DFT results

Y4Sc5Zr2Rh9B16 in P6/mmm (temperature: 1600) was studied in PET-MAD, by classical dynamics at 300 K, where its linear thermal expansivity at 300 K by molecular dynamics using a universal machine-learned force field equals 8.8 ppm/°C.
Pt2MoO7 in P2_1/c (temperature: 1600) was studied in PET-MAD, by classical dynamics at 300 K, where its linear thermal expansivity at 300 K by molecular dynamics using a universal machine-learned force field equals 6.7 ppm/°C.
Within PET-OMat, by classical dynamics at 300 K, LiMg2CoFeS5 in P1 (temperature: 1200) is found to have a linear thermal expansivity at 300 K by molecular dynamics using a universal machine-learned force field of 7.9 ppm/°C.